Computed values

Ni3Zr electrode on SiO2 / r2SCAN (remark: a learned potential made the glass) / WF_eff: 3.94 eV / workfunction of the detached gate metal: 3.96 eV / unrelaxed work of separation: 1.16 J/m^2
HfNb on amorphous ZrO2 / r2SCAN (remark: a learned potential made the glass; this method failed a lab check: effective work function on HfO₂) / WF_eff: 3.79 eV
IrNb on amorphous SiO2 / r2SCAN (remark: a learned potential made the glass) / WF_eff: 3.99 eV / workfunction of the detached gate metal: 3.98 eV / unrelaxed work of separation: 1.85 J/m^2
Au3Mo electrode on Al2O3 / r2SCAN (remark: a learned potential made the glass; this method failed a lab check: effective work function on HfO₂) / WF_eff: 4.73 eV
Ta3Co electrode on HfO2 / r2SCAN (remark: a learned potential made the glass; this method failed a lab check: effective work function on HfO₂) / WF_eff: 3.77 eV
PtTi electrode on HfO2 / r2SCAN (remark: a learned potential made the glass; this method failed a lab check: effective work function on HfO₂) / WF_eff: 3.77 eV
IrSi electrode on HfO2 / r2SCAN (remark: a learned potential made the glass; this method failed a lab check: effective work function on HfO₂) / WF_eff: 4.06 eV
Ni3Ca on amorphous ZrO2 / r2SCAN (remark: a learned potential made the glass; this method failed a lab check: effective work function on HfO₂) / WF_eff: 3.64 eV
HfNb electrode on SiO2 / r2SCAN (remark: a learned potential made the glass) / WF_eff: 3.74 eV / workfunction of the detached gate metal: 3.50 eV / unrelaxed work of separation: 3.06 J/m^2
AuLa on amorphous ZrO2 / r2SCAN (remark: a learned potential made the glass; this method failed a lab check: effective work function on HfO₂) / WF_eff: 3.63 eV
Hf3In electrode on SiO2 / r2SCAN (remark: a learned potential made the glass) / WF_eff: 4.09 eV / workfunction of the detached gate metal: 3.82 eV / unrelaxed work of separation: 1.70 J/m^2
Zr3Sc electrode on Al2O3 / r2SCAN (remark: a learned potential made the glass; this method failed a lab check: effective work function on HfO₂) / WF_eff: 3.45 eV
Ru3La electrode on Al2O3 / r2SCAN (remark: a learned potential made the glass; this method failed a lab check: effective work function on HfO₂) / WF_eff: 3.53 eV
In3Zr electrode on ZrO2 / r2SCAN (remark: a learned potential made the glass; this method failed a lab check: effective work function on HfO₂) / WF_eff: 3.91 eV
CrY electrode on Al2O3 / r2SCAN (remark: a learned potential made the glass; this method failed a lab check: effective work function on HfO₂) / WF_eff: 3.40 eV
HfOs electrode on SiO2 / r2SCAN (remark: a learned potential made the glass) / WF_eff: 3.85 eV / workfunction of the detached gate metal: 3.41 eV / unrelaxed work of separation: 2.65 J/m^2